First-principles data

Q: What does transition-state theory on r2SCAN+rVV10 give for the reaction Mo(CO)6 → Mo(CO)5* + CO at a full inhibitor layer of butanoic acid (bound by nPrCOOH + OH* → C4H7O2* + H2O; 3.4 per nm²) on a-SiO2 (4.1 OH/nm²) (at a gas pressure of 10 Pa, in a 1.45 nm² simulation cell) (remark: not checked against measurements; one patch of a glass that a learned potential made; the slab has a lower form; with estimated vibrations)?
A: The log10 of the attempt frequency for reaction from the adsorbed state in s⁻¹ at 250 °C is 12.1 and the common logarithm of the forward reaction rate coefficient (per second, from the adsorbed state) at 250 °C is -2.1.